Formula & System & Functional & Remark & Result \\
\hline
non-crystalline In-Zn oxide of metal composition In:Zn = 5:1 & In atom (with a share of the trapped electrons; neighbours O at 2.19, 2.21, 2.22, 2.49 and 2.55 Å; nearest metal In at 2.81 Å; 3.54 Å from the defect) at interstitial H (charge -1; as a hydroxyl; nearest metals Zn at 2.4 Å, In at 2.6 Å, In at 2.9 Å, In at 3.0 Å and In at 3.0 Å) & r²SCAN & such values missed their lab check, which had only other elements; a learned potential made the glass; the structure isn't a minimum in HSE06; it may ionize in a larger cell; metals trap two of the electrons, and in HSE06 such forms are almost never as stable as charge +1; includes a lasting rearrangement of the glass & quadrupole coupling C_Q of ¹¹⁵In -286 MHz; field-gradient asymmetry η 0.46 \\
a-InGaZnO$_{4}$ at a low density of 5.24 g/cm³ & In atom (bonded to 5 O; 3.96 Å from the defect) at an O vacancy holding two H (charge 0; as two H on metals; the missing O was bonded to 1 In, 1 Ga and 1 Zn; nearest metals Ga at 1.7 Å, Zn at 2.0 Å, In at 2.6 Å, Zn at 3.0 Å and In at 3.6 Å) & HSE06 on r2SCAN geometries & such values missed their lab check, which had only other elements; a learned potential made the glass; includes a lasting rearrangement of the glass & quadrupole coupling C_Q of ¹¹⁵In 263 MHz \\
amorphous indium gallium zinc oxide with an atomic ratio of In:Ga:Zn = 3:2:1 & In atom (bonded to 6 O; 3.16 Å from the defect) at interstitial H (charge -1; as H on metal; nearest metals In at 1.8 Å, In at 2.2 Å, Zn at 2.8 Å, In at 3.2 Å and Ga at 3.4 Å) & LAK on r2SCAN geometries & such values missed their lab check, which had only other elements; a learned potential made the glass; usually not the lowest form at this charge & quadrupole coupling C_Q of ¹¹⁵In 155 MHz \\
amorphous In-Ga oxide (In:Ga = 3:1) & In atom (bonded to 6 O at 2.15 to 2.26 Å), defect-free, quenched sample 5 & LAK on r2SCAN geometries & such values missed their lab check, which had only other elements; a learned potential made the glass & quadrupole coupling C_Q of ¹¹⁵In 113 MHz \\
amorphous indium gallium zinc oxide with an atomic ratio of In:Ga:Zn = 1:3:6 & In atom (bonded to 6 O; 2.67 Å from the defect) at an O vacancy holding two H (charge +2; as one H on metal and a hydroxyl; the missing O was bonded to 2 Ga and 1 Zn; nearest metals Ga at 1.8 Å, Ga at 1.9 Å, Zn at 2.6 Å, Zn at 3.2 Å and Ga at 3.4 Å) & r²SCAN & such values missed their lab check, which had only other elements; a learned potential made the glass & quadrupole coupling C_Q of ¹¹⁵In -242 MHz; field-gradient asymmetry η 0.76 \\
amorphous indium gallium zinc oxide with an atomic ratio of In:Ga:Zn = 2:1:1 & In atom (bonded to 6 O; 3.72 Å from the defect) at interstitial H (charge -1; as H on metal; nearest metals In at 1.8 Å, In at 2.7 Å, Zn at 2.8 Å, Zn at 2.9 Å and Zn at 3.5 Å) & HSE06 on r2SCAN geometries & such values missed their lab check, which had only other elements; a learned potential made the glass; usually not the lowest form at this charge & quadrupole coupling C_Q of ¹¹⁵In 115 MHz \\
non-crystalline In-Zn oxide of metal composition In:Zn = 2:1 & In atom (bonded to 5 O; 3.77 Å from the defect) at an O vacancy holding two H (charge 0; as two H on metals; the missing O was bonded to 2 In and 2 Zn; nearest metals Zn at 2.1 Å, In at 2.3 Å, In at 2.5 Å, In at 3.0 Å and Zn at 3.3 Å) & r²SCAN & such values missed their lab check, which had only other elements; a learned potential made the glass; includes a lasting rearrangement of the glass & quadrupole coupling C_Q of ¹¹⁵In -293 MHz; field-gradient asymmetry η 0.49 \\
amorphous indium gallium zinc oxide with an atomic ratio of In:Ga:Zn = 3:1:1 & In atom (bonded to 5 O; 3.65 Å from the defect) at interstitial H (charge -1; as a hydroxyl; nearest metals In at 2.7 Å, In at 2.7 Å, In at 2.7 Å, In at 2.8 Å and Ga at 3.1 Å) & LAK on r2SCAN geometries & such values missed their lab check, which had only other elements; a learned potential made the glass; metals trap two of the electrons, and in HSE06 such forms are almost never as stable as charge +1; includes a lasting rearrangement of the glass & quadrupole coupling C_Q of ¹¹⁵In 115 MHz \\
non-crystalline In-Ga oxide of metal composition In:Ga = 1:2 & In atom (bonded to 6 O; to 5 O without the defect; 3.41 Å from the defect) at an O vacancy (charge 0; the missing O was bonded to 3 Ga; nearest metals Ga at 1.5 Å, Ga at 1.6 Å, Ga at 2.6 Å, In at 3.1 Å and Ga at 3.4 Å) & LAK on r2SCAN geometries & such values missed their lab check, which had only other elements; a learned potential made the glass & quadrupole coupling C_Q of ¹¹⁵In -166 MHz \\
amorphous indium gallium zinc oxide with an atomic ratio of In:Ga:Zn = 10:1:1 & In atom (bonded to 5 O at 2.03 to 2.42 Å), defect-free quenched configuration #6 & r2SCAN with semicore states & such values missed their lab check, which had only other elements; a learned potential made the glass & quadrupole coupling C_Q of ¹¹⁵In -350 MHz \\
amorphous indium gallium zinc oxide with an atomic ratio of In:Ga:Zn = 4:2:3 & In atom (with a share of the trapped electrons; neighbours O at 2.13, 2.18, 2.36, 2.38 and 2.58 Å; nearest metal In at 2.84 Å; 1.78 Å from the defect) at an O vacancy holding one H (charge -1; as H on metal; the missing O was bonded to 2 In and 1 Ga; nearest metals In at 1.8 Å, In at 1.8 Å, Ga at 2.1 Å, In at 3.1 Å and Ga at 3.2 Å) & HSE06 on r2SCAN geometries & such values missed their lab check, which had only other elements; a learned potential made the glass; it may ionize in a larger cell; metals trap two of the electrons, and in HSE06 such forms are almost never as stable as charge +1 & quadrupole coupling C_Q of ¹¹⁵In 239 MHz; field-gradient asymmetry η 0.50 \\
amorphous indium gallium zinc oxide with an atomic ratio of In:Ga:Zn = 1:2:1 & In atom (bonded to 6 O; 3.64 Å from the defect) at interstitial H (charge -1; as a hydroxyl; nearest metals Ga at 2.5 Å, Ga at 2.5 Å, Ga at 2.8 Å, In at 2.8 Å and In at 3.0 Å) & r²SCAN & such values missed their lab check, which had only other elements; a learned potential made the glass; it may ionize in a larger cell; metals trap two of the electrons, and in HSE06 such forms are almost never as stable as charge +1; includes a lasting rearrangement of the glass & quadrupole coupling C_Q of ¹¹⁵In 158 MHz; field-gradient asymmetry η 0.88 \\
amorphous indium gallium zinc oxide with an atomic ratio of In:Ga:Zn = 2:3:1 & In atom (bonded to 6 O; 3.94 Å from the defect) at an O vacancy (charge +2; the missing O was bonded to 2 In, 1 Ga and 1 Zn; nearest metals In at 2.3 Å, In at 2.6 Å, Zn at 2.7 Å, Ga at 2.7 Å and In at 3.4 Å) & LAK on r2SCAN geometries & such values missed their lab check, which had only other elements; a learned potential made the glass & quadrupole coupling C_Q of ¹¹⁵In 258 MHz \\
non-crystalline In-Ga oxide of metal composition In:Ga = 2:1 & In atom (neighbours O at 2.13, 2.16, 2.19, 2.22, 2.25 and 2.37 Å; nearest metal In at 3.26 Å; 2.53 Å from the defect) at interstitial H (charge +1; as a hydroxyl; nearest metals In at 2.5 Å, In at 2.7 Å, In at 2.7 Å, In at 2.8 Å and In at 2.9 Å) & LAK on r2SCAN geometries & such values missed their lab check, which had only other elements; a learned potential made the glass & quadrupole coupling C_Q of ¹¹⁵In 177 MHz; field-gradient asymmetry η 0.48 \\
non-crystalline In-Ga oxide of metal composition In:Ga = 1:1 & In atom (bonded to 6 O; to 5 O without the defect; 3.83 Å from the defect) at an O vacancy holding two H (charge 0; as two H on metals; the missing O was bonded to 2 In and 2 Ga; nearest metals Ga at 2.2 Å, Ga at 2.2 Å, In at 2.3 Å, In at 2.8 Å and In at 3.4 Å) & HSE06 on r2SCAN geometries & such values missed their lab check, which had only other elements; a learned potential made the glass & quadrupole coupling C_Q of ¹¹⁵In -411 MHz \\
non-crystalline In-Zn oxide of metal composition In:Zn = 1:1 & In atom (bonded to 5 O; 3.86 Å from the defect) at an O vacancy (charge 0; the missing O was bonded to 3 In; nearest metals In at 2.0 Å, In at 2.3 Å, In at 2.6 Å, Zn at 3.2 Å and Zn at 3.3 Å) & HSE06 on r2SCAN geometries & such values missed their lab check, which had only other elements; a learned potential made the glass; it may ionize in a larger cell & quadrupole coupling C_Q of ¹¹⁵In -303 MHz \\
non-crystalline In-Zn oxide of metal composition In:Zn = 1:5 & In atom (bonded to 5 O; 3.62 Å from the defect) at interstitial H (charge -1; as H on metal; nearest metals Zn at 1.7 Å, Zn at 1.8 Å, Zn at 2.2 Å, Zn at 2.7 Å and Zn at 2.7 Å) & HSE06 on r2SCAN geometries & such values missed their lab check, which had only other elements; a learned potential made the glass; usually not the lowest form at this charge & quadrupole coupling C_Q of ¹¹⁵In -193 MHz \\
amorphous indium gallium zinc oxide with an atomic ratio of In:Ga:Zn = 1:1:2 & In atom (with a share of the trapped electrons; neighbours O at 2.15, 2.25, 2.26, 2.26 and 2.47 Å; nearest metal Zn at 2.60 Å; 4.14 Å from the defect) at interstitial H (charge -1; as a hydroxyl; nearest metals Zn at 2.5 Å, Zn at 2.5 Å, Zn at 2.7 Å, Ga at 2.8 Å and In at 3.1 Å) & r²SCAN & such values missed their lab check, which had only other elements; a learned potential made the glass; it may ionize in a larger cell; metals trap two of the electrons, and in HSE06 such forms are almost never as stable as charge +1; includes a lasting rearrangement of the glass & quadrupole coupling C_Q of ¹¹⁵In 78 MHz; field-gradient asymmetry η 0.49 \\
amorphous indium gallium zinc oxide with an atomic ratio of In:Ga:Zn = 4:1:1 & In atom (neighbours O at 2.08, 2.08, 2.12, 2.13 and 2.34 Å; nearest metal In at 2.94 Å; 2.32 Å from the defect) at an O vacancy (charge +2; the missing O was bonded to 3 In; nearest metals In at 2.3 Å, In at 2.4 Å, In at 2.8 Å, In at 3.6 Å and In at 3.6 Å) & r²SCAN & such values missed their lab check, which had only other elements; a learned potential made the glass; includes a lasting rearrangement of the glass & quadrupole coupling C_Q of ¹¹⁵In 277 MHz; field-gradient asymmetry η 0.06 \\
amorphous indium gallium zinc oxide with an atomic ratio of In:Ga:Zn = 2:1:2 & In atom (bonded to 5 O; 2.76 Å from the defect) at interstitial H (charge +1; as a hydroxyl; nearest metals Zn at 2.5 Å, In at 2.7 Å, Zn at 2.7 Å, In at 2.8 Å and In at 3.5 Å) & r²SCAN & such values missed their lab check, which had only other elements; a learned potential made the glass; includes a lasting rearrangement of the glass & quadrupole coupling C_Q of ¹¹⁵In -71 MHz; field-gradient asymmetry η 0.63 \\
non-crystalline In$_{2}$O$_{3}$ & In atom (bonded to 6 O; to 5 O without the defect; 3.51 Å from the defect) at an O vacancy holding one H (charge +1; as H on metal; the missing O was bonded to 3 In; nearest metals In at 2.1 Å, In at 2.2 Å, In at 2.3 Å, In at 3.1 Å and In at 3.2 Å) & HSE06 on r2SCAN geometries & such values missed their lab check, which had only other elements; a learned potential made the glass & quadrupole coupling C_Q of ¹¹⁵In 300 MHz \\
non-crystalline In-Ga oxide of metal composition In:Ga = 1:5 & In atom (bonded to 6 O; 2.67 Å from the defect) at interstitial H (charge -1; as a hydroxyl; nearest metals Ga at 2.2 Å, Ga at 2.4 Å, In at 2.7 Å, In at 3.0 Å and Ga at 3.2 Å) & HSE06 on r2SCAN geometries & such values missed their lab check, which had only other elements; a learned potential made the glass; metals trap two of the electrons, and in HSE06 such forms are almost never as stable as charge +1; includes a lasting rearrangement of the glass & quadrupole coupling C_Q of ¹¹⁵In 182 MHz \\
amorphous indium gallium zinc oxide with an atomic ratio of In:Ga:Zn = 1:4:1 & In atom (bonded to 4 O; 3.81 Å from the defect) at an O vacancy holding one H (charge -1; as H on metal; the missing O was bonded to 3 Ga; nearest metals Ga at 1.5 Å, Ga at 2.1 Å, Ga at 2.4 Å, Ga at 3.7 Å and Ga at 3.8 Å) & HSE06 on r2SCAN geometries & such values missed their lab check, which had only other elements; a learned potential made the glass; metals trap two of the electrons, and in HSE06 such forms are almost never as stable as charge +1 & quadrupole coupling C_Q of ¹¹⁵In 175 MHz \\
amorphous indium gallium zinc oxide with an atomic ratio of In:Ga:Zn = 3:1:2 & In atom (bonded to 5 O; to 6 O without the defect; 2.26 Å from the defect) at an O vacancy (charge 0; the missing O was bonded to 3 In and 1 Ga; nearest metals In at 1.9 Å, In at 2.1 Å, In at 2.3 Å, Ga at 2.9 Å and Zn at 3.3 Å) & HSE06 on r2SCAN geometries & such values missed their lab check, which had only other elements; a learned potential made the glass & quadrupole coupling C_Q of ¹¹⁵In -181 MHz \\